When a Si atom (bonded to 3 Si at 2.34 to 2.35 Å and 1 Ge at 2.38 Å; 4.6 Å from the defect's centre; 7.7 Å into the Si0.5Ge0.5 from the other interface) at interstitial H (charge -1; 7.9 Å into the Si0.5Ge0.5 from the interface) in a stack of Si0.5Ge0.5 biaxially strained to match the underlying Si(001) substrate is calculated with HSE06 (remark: one small model of the interface), the intrinsic-atomic-orbital (IAO) charge of Si (ground state) is 0.01 e.
We ran HSE06 on a Si atom (bonded to 3 O at 1.61 to 1.66 Å and 1 Si at 2.48 Å; 1.3 Å from the defect's centre; 4.0 Å into the amorphous SiO2 from the interface at the C face (000-1) of 4H-SiC) at an O vacancy (charge 0; 4.3 Å into the amorphous SiO2 from the interface at the C face (000-1) of 4H-SiC) in a stack of nitrided 4H-SiC/SiO2 stack with (0001) and (000-1) interfaces (remark: one small model of the interface) and found that its intrinsic-atomic-orbital (IAO) charge of Si (ground state) is 1.37 e.
We ran HSE06 on a Si atom (bonded to 1 H at 1.60 Å, 1 O at 1.61 Å and 2 Si at 2.29 to 2.33 Å; bonded to the added H; 1.2 Å into the Si from the interface) at interstitial H (charge +1; 1.7 Å into the Si from the interface) in a stack of SiO2 on (110) silicon (remark: one small model of the interface) and found that its intrinsic-atomic-orbital (IAO) charge of Si (ground state) is 0.79 e.
When a Si atom (bonded to 1 O at 1.64 Å and 3 N at 1.71 to 1.77 Å; 3.1 Å from the defect's centre; 1.7 Å into the amorphous Si3N4 from the interface) at an N dangling bond (backed by two Si) with Se in place of the N (charge +1; spin moment 1 μB; 4.2 Å into the amorphous Si3N4 from the interface) in a stack of SiO2-on-Si3N4 structure is calculated with HSE06 (remark: one small model of the interface), the intrinsic-atomic-orbital (IAO) charge of Si (ground state) is 1.54 e.
We ran HSE06 on a Si atom (bonded to 3 O at 1.63 to 1.65 Å and 1 Si at 2.52 Å; 1.3 Å from the defect's centre; 4.7 Å into the amorphous SiO2 from the interface) at an O vacancy (charge 0; 5.6 Å into the amorphous SiO2 from the interface) in a stack of SiO2 on (001)-oriented Si0.75Ge0.25 strained to match the silicon lattice (remark: one small model of the interface; the alloy is an ordered stand-in) and found that its intrinsic-atomic-orbital (IAO) charge of Si (ground state) is 1.40 e.
When a Si atom (bonded to 3 O at 1.60 to 1.66 Å and 1 Si at 2.38 Å; 1.4 Å from the defect's centre; 1.4 Å into the amorphous SiO2 from the interface) at an O vacancy (charge 0; 1.9 Å into the amorphous SiO2 from the interface) in a stack of m-phase HfO2(001) on an amorphous SiO2 layer is calculated with HSE06 (remark: one small model of the interface), the intrinsic-atomic-orbital (IAO) charge of Si (ground state) is 1.35 e.
We ran HSE06 on a Si atom (bonded to 1 F at 1.60 Å, 1 O at 1.63 Å and 2 Si at 2.33 Å; bonded to the added F; 0.6 Å into the Si from the Si/SiO2 interface at the channel's upper face) at a Si dangling bond (backed by two Si and one O) with added F (charge 0; 0.1 Å into the amorphous SiO2 from the Si/SiO2 interface at the channel's upper face) in a stack of HfO2/SiO2 on Si(001) (model 2) (remark: one small model of the interface) and found that its intrinsic-atomic-orbital (IAO) charge of Si (ground state) is 1.14 e.
When a Si atom (bonded to 1 O at 1.61 Å, 1 Br at 2.23 Å and 2 Ge at 2.36 to 2.37 Å; bonded to the added Br; 0.4 Å into the Si0.75Ge0.25 from the Si0.75Ge0.25/SiO2 interface at the channel's lower face) at a Si dangling bond (backed by two Ge and one O) with added Br (charge 0; 0.6 Å into the amorphous SiO2 from the Si0.75Ge0.25/SiO2 interface at the channel's lower face) in a stack of HfO2/SiO2/Si0.75Ge0.25(001) (channel strained to Si) is calculated with HSE06 (remark: one small model of the interface; the alloy is an ordered stand-in), the intrinsic-atomic-orbital (IAO) charge of Si (ground state) is 0.82 e.
We ran HSE06 on a Si atom (bonded to 3 O at 1.58 Å and 1 H at 1.61 Å; bonded to the added H; 5.1 Å into the amorphous SiO2 from the interface) at an O vacancy with added H (charge +1; 5.7 Å into the amorphous SiO2 from the interface) in a stack of amorphous SiO2 on amorphous InGaZnO4 (model 2) (remark: one small model of the interface) and found that its intrinsic-atomic-orbital (IAO) charge of Si (ground state) is 1.78 e.